Computed values

crystal; symmetry; case; functional; shear modulus [GPa]; Young's modulus [GPa]
O1 Si1; Cmcm; -; r2SCAN+rVV10; 53; 124
CuNb2O6; Pbcn; -; r2SCAN+U; 68; 175
Fe1 P1 Si1; P4/nmm; -; r²SCAN; 76; 196
MnCoAs; Pnma; -; r²SCAN; 66; 160
Fe3 Mn1; Fm-3m; -; r²SCAN; 36; 101
Cr2TiNb16VO14; P4/mmm; -; PBEsol; 109; 285
SmScFe2Si2; P4/nmm; no spin; r²SCAN; 57.5; 141
Al3 B1 O6; Pnma; -; r²SCAN; 149; 368
Ca1 O6 V2; Cmce; -; r2SCAN+rVV10; 28; 66
O6 Te1 Zn3; C2/c; -; r²SCAN; 52; 141
NaFeO3; C2/m; -; r²SCAN; 45; 116
Al1 Fe1 Mo2 Na2 O10; P-1; -; r2SCAN+U; 38; 96
As1 Ni1 O5 V1; C2/c; -; r2SCAN+U; 74; 189
Ni3 Pt1 Si4; P21/m; -; r²SCAN; 91; 235
O18 Ru3 Te3 Y1; R32; -; r²SCAN; 38; 99
Ge1 Mn2 O6 W1; P21/c; -; r2SCAN+U; 81; 215
Fe1 Ge4 Ni3; Pm; -; r²SCAN; 64; 165
Ba2Sr4PbSnO2; Cmmm; -; r2SCAN+rVV10; 35; 84
N1 O1 Y1 Zn1; P3m1; -; r²SCAN; 75; 192
Cr1 Fe1 Li2 O4; I-4m2; -; r2SCAN+U; 106; 257
La1 Mn1 O5 Si1; C2/c; -; r²SCAN; 60; 157
Ga1 Li1 Mg6 O8; P4/mmm; -; r²SCAN; 124; 297
Ho4 Os7 Si6; Im-3m; -; r²SCAN; 103; 263
I2 Te2 Th1; P-1; -; r2SCAN+rVV10; 9; 23